r²SCAN on HSE06 geometries predicts that Ge on a lattice site paired with Zn on a lattice site (Ge_Si–Zn_Si) in silicon (charge 0, spin 1, about Cs symmetry, nucleus: Si with 4 Si at 2.36 Å, 3.83 Å from the atom with the most spin, mean of 2 alike) (remark: the ground state is unsure; the isotropic part lacks core polarization) has an A_iso(²⁹Si) of -7.80 MHz and a ²⁹Si anisotropic HFCC A_aniso (A∥ = A_iso + 2A_aniso) of -2.31 MHz.

DD-PBE0 on HSE06 geometries predicts that a Si self-interstitial (Si_i) in β-silicon nitride [P63/m, #176] (charge +3, spin 1/2, about Cs symmetry, nucleus: Si with 3 N at 1.74 to 1.93 Å and 1 Si at 2.46 Å, part of the defect and with the most spin) (remark: the isotropic part lacks core polarization) has an A_iso(²⁹Si) of -1379 MHz and a ²⁹Si anisotropic HFCC A_aniso (A∥ = A_iso + 2A_aniso) of -49.3 MHz.

r²SCAN on HSE06 geometries predicts that O-site F paired with interstitial H (F_O–H_i) in α-quartz silica (charge -1, spin 1/2, about C1 symmetry, nucleus: Si with 1 H at 1.63 Å, 3 O at 1.67 to 1.71 Å, 1 F at 1.68 Å and 1 Si at 2.58 Å, 2.58 Å from the atom with the most spin) (remark: this charge is never the stable one; the isotropic part lacks core polarization) has an A_iso(²⁹Si) of 21.4 MHz and a ²⁹Si anisotropic HFCC A_aniso (A∥ = A_iso + 2A_aniso) of -9.12 MHz.

DD-PBE0 on HSE06 geometries predicts that a Si vacancy paired with interstitial H (V_Si–H_i) in zincblende Si0.5Ge0.5 (an ordered alloy, charge -1, spin 1, about C3v symmetry, nucleus: Si with 4 Ge at 2.40 Å, 6.14 Å from the atom with the most spin, mean of 3 alike) (remark: the isotropic part lacks core polarization) has an A_iso(²⁹Si) of -4.39 MHz and a ²⁹Si anisotropic HFCC A_aniso (A∥ = A_iso + 2A_aniso) of -0.68 MHz.

r²SCAN on HSE06 geometries gives a Si vacancy paired with interstitial H (V_Si–H_i) in 4H-silicon carbide [P63mc, #186] (4H polytype, charge -2, spin 1/2, on the quasi-cubic site of Si, about C1 symmetry, nucleus: Si with 4 C at 1.83 to 1.90 Å, 1.83 Å from the atom with the most spin, the lower in isotropic coupling's size of 2 such) (remark: the isotropic part lacks core polarization) an A_iso(²⁹Si) of 31.0 MHz and a ²⁹Si anisotropic HFCC A_aniso (A∥ = A_iso + 2A_aniso) of 0.80 MHz.

PBEsol on HSE06 geometries gives Fe on Si's site in Si2N2O [Cmc21] (charge 0, spin 2, about C1 symmetry, nucleus: Si with 1 O at 1.62 Å and 3 N at 1.71 to 1.73 Å, 2.98 Å from the atom with the most spin) (remark: the isotropic part lacks core polarization) an A_iso(²⁹Si) of -5.28 MHz and a ²⁹Si anisotropic HFCC A_aniso (A∥ = A_iso + 2A_aniso) of -0.78 MHz.